Calculated properties

Within SCAN+rVV10, Sc substituting for Hf in Hf3Zr3CoSb2 (space group P-62m) (16.7% Sc) is found to have a density of states within about 0.4 eV of the Fermi energy of 0.846 states/eV per atom.
Au (space group Im-3m) was studied in OFR2, where its density of states within about 0.4 eV of the Fermi energy equals 0.275 states/eV per atom.
gamma-Nb4N3 (space group I4/mmm) was studied in HSEsol, where its density of states within about 0.4 eV of the Fermi energy equals 0.317 states/eV per atom.
The Zn$_{\mathrm{Nb}}$ defect (site 1 of 3) in 4H-NbSe$_{2}$ (6.25% Zn substitution) was studied in r2SCAN+D3(BJ) (remark: doubtful: the cells may differ in a second way, such as a distortion that only some of them made, so their differences needn't come from the stated change), where its density of states within about 0.4 eV of the Fermi energy equals 0.621 states/eV per atom.
Within mBEEF, Sc$_{8}$AsP$_{3}$Sb$_{4}$ (space group I4/mmm) is found to have a density of states within about 0.4 eV of the Fermi energy of 0.129 states/eV per atom.
Sc$_{4}$Hf$_{3}$ZrIr$_{4}$Co$_{4}$ (space group P$\bar{4}$3m) was studied in DFT (r2SCAN) (remark: doubtful: a missing or small moment may come from starting with too little spin, or none), where its density of states within about 0.4 eV of the Fermi energy equals 0.723 states/eV per atom.
Cu substituting for Ag (site 1 of 2) in Pd12Ag3Ga (space group P4/mmm) (1 in 6) was studied in DFT (r2SCAN), where its density of states within about 0.4 eV of the Fermi energy equals 0.885 states/eV per atom.
Within DFT (r2SCAN), a neutral Zn-on-Zr antisite (site 2 of 2) in ScZr4Zn5 (space group P4/mmm) (40-atom cell) is found to have a density of states within about 0.4 eV of the Fermi energy of 0.649 states/eV per atom.